Calculated properties

otherwise bare InAs(110), reaction H2(g) + CH3* → H* + CH4(g) (exchange with a surface group; the molecule's H atom bonds to the surface group's C atom, and the rest of the molecule stays on the surface) at a surface In atom, As-H at a neighbouring site, 1.57 nm² periodic surface cell by r²SCAN+rVV10 => transition-state Bader charge of the reacting In atom 0.93 e, transition-state Bader charge of the reacting C atom -0.40 e